Computed values

[DFT (r2SCAN)] gallium selenide (GaSe), ultrathin sheet, uniaxial strain of +1.5% parallel to the shortest primitive vector, no Poisson relaxation: energy relative to the unstrained cell = 1.561 meV/atom, uniaxial stress, positive in tension = 1.176 N/m, hole mass (harmonic mean over directions) = 2.599 m_e
[PBE+D3(BJ)] wurtzite AlN (P63mc), +1.6% biaxial strain in the (10-10) plane: energy relative to the unstrained cell = 6.290 meV/atom, mean in-plane stress, positive in tension = 6.251 GPa
[PET-OMat-S (machine-learned potential)] beta-zirconium molybdate, under biaxial strain of +3% in the (010) plane: energy relative to the unstrained cell = 10.96 meV/atom, mean in-plane stress, positive in tension = 4.495 GPa
[DFT-PBEsol] Sc₃Al₂N₅ (scandium aluminum nitride) (C2/m), +0.75% axial strain in the [100] direction: energy relative to the unstrained cell = 0.717 meV/atom, uniaxial stress, positive in tension = 3.221 GPa
[DFT-PBE] C₄Ge₃Si₅ (Pm), under biaxial strain of -2.4% in the (100) plane (remark: doubtful): energy relative to the unstrained cell = 9.679 meV/atom
[PET-OMat-S (machine-learned potential)] AsLi₂O₁₂SbSr₆ (R3̄), under biaxial strain of -0.8% in the (112̄0) plane: energy relative to the unstrained cell = 0.989 meV/atom, mean in-plane stress, positive in tension = -1.458 GPa
[MACE-MPA-0 (machine-learned potential)] GeSi₂ (P3̄m1), under biaxial strain of +2.4% in the (0001) plane: energy relative to the unstrained cell = 12.91 meV/atom, mean in-plane stress, positive in tension = 3.859 GPa
[EAM (force field)] W₃Mo intermetallic (P2/m), under biaxial strain of -1.6% in the (100) plane: energy relative to the unstrained cell = 13.84 meV/atom, mean in-plane stress, positive in tension = -8.848 GPa
[DFT-PBE] GeO₄Ti (P4̄2₁m), under biaxial strain of -0.75% in the (001) plane: energy relative to the unstrained cell = 1.365 meV/atom, mean in-plane stress, positive in tension = -2.503 GPa
[GFN1-xTB (tight binding)] GeN₈Si₅ (Pm), +2% uniaxial deformation along [010], cell otherwise fixed: energy relative to the unstrained cell = 4.993 meV/atom, uniaxial stress, positive in tension = 6.869 GPa
[DFT (LDA)] Hf₂S₃Se₅Zr₂ (P3m1), under biaxial strain of +2% in the (0001) plane: energy relative to the unstrained cell = 8.616 meV/atom, mean in-plane stress, positive in tension = 2.925 GPa
[DFT-PBEsol] AgAlSSe (R3m), under biaxial strain of -1.5% in the (0001) plane: energy relative to the unstrained cell = 2.966 meV/atom, mean in-plane stress, positive in tension = -1.338 GPa
[PET-MAD-S 1.6 (machine-learned potential)] Pt₃Ni₃Sn₂ intermetallic (P4̄m2), -2.4% axial strain in the [110] direction: energy relative to the unstrained cell = 6.051 meV/atom, uniaxial stress, positive in tension = -5.769 GPa
[DFT (LDA)] GaAlO₃ (gallium aluminum oxide) (R32), under biaxial strain of +1.5% in the (0001) plane: energy relative to the unstrained cell = 6.784 meV/atom, mean in-plane stress, positive in tension = 7.870 GPa
[DFT-PBEsol] GeO₇SiY₂ (Cm), -3% uniaxial deformation along [010], cell otherwise fixed: energy relative to the unstrained cell = 7.069 meV/atom, uniaxial stress, positive in tension = -5.174 GPa
[PBE+D3(BJ)] Se₇TeW₄ (Cm), under biaxial strain of -2.4% in the (100) plane: energy relative to the unstrained cell = 17.32 meV/atom, mean in-plane stress, positive in tension = -5.831 GPa
[DFT-PBEsol] hexagonal WO3 (P6/mmm), -1% biaxial strain in the (10-10) plane: energy relative to the unstrained cell = 5.546 meV/atom, mean in-plane stress, positive in tension = -5.321 GPa
[DFT-PBEsol] Ba₂TiSnO₆ (barium titanium tin oxide) (P4/mmm), under biaxial strain of -1% in the (110) plane: energy relative to the unstrained cell = 3.059 meV/atom, mean in-plane stress, positive in tension = -3.474 GPa
[DFT-PBEsol] Ge₃SiSn₄ (P3m1), +3% biaxial (0001) strain at constant perpendicular cell length: energy relative to the unstrained cell = 19.03 meV/atom, mean in-plane stress, positive in tension = 3.528 GPa
[PET-OMat-S (machine-learned potential)] B₂LiNaO₄ (I4̄), -2.4% axial strain in the [110] direction: energy relative to the unstrained cell = 2.746 meV/atom, uniaxial stress, positive in tension = -4.410 GPa
[DFT (LDA)] V₂TaNbO₈ (vanadium tantalum niobium oxide) (C2/m), +3% biaxial (100) strain at constant perpendicular cell length (remark: doubtful): energy relative to the unstrained cell = 28.72 meV/atom
[DFT (r2SCAN)] La₄BiSb₃ (lanthanum bismuth antimonide) (Pm3̄m), -1.5% axial strain in the [001] direction: energy relative to the unstrained cell = 3.373 meV/atom, uniaxial stress, positive in tension = -2.081 GPa
[MACE-MPA-0 (machine-learned potential)] rutile titanium dioxide (P4₂/mnm), +1% axial strain in the [001] direction: energy relative to the unstrained cell = 1.122 meV/atom, uniaxial stress, positive in tension = 3.363 GPa
[DFT (r2SCAN)] Ba3Zr2TiO9 (P4/mmm), +1% uniaxial strain along [110]: energy relative to the unstrained cell = 0.972 meV/atom, uniaxial stress, positive in tension = 2.536 GPa